DFT results

formula, space group, theory, remark, result
Rb4Ni3F10, I4/mmm, HSE, without scattering by spins, lattice thermal conductivity along a at 300 K by the Boltzmann equation in HSE06 3.04 W/(m K); lattice thermal conductivity along b at 300 K by the Boltzmann equation in HSE06 3.04 W/(m K); lattice thermal conductivity along c at 300 K by the Boltzmann equation in HSE06 1.43 W/(m K); mean lattice thermal conductivity with one isotope of each element at 300 K by the Boltzmann equation in HSE06 2.51 W/(m K); lattice thermal conductivity in its best direction at 300 K by the Boltzmann equation in HSE06 3.04 W/(m K)
MoFe₂ Laves phase, -, "Meep, on r²SCAN", -, wire-grid extinction ratio at 193 nm 11.3 dB; wire-grid transmittance at 193 nm 29 %
Mn₂Pt₅Zn, "Pbam, no. 55", "r²SCAN, from the optical spectrum", -, plasma energy of the free electrons 3.92 eV
cadmium cyanamide, "R-3m, no. 166", HSE, -, lattice thermal conductivity in its best direction at 300 K by the Boltzmann equation in HSE06 6.31 W/(m K)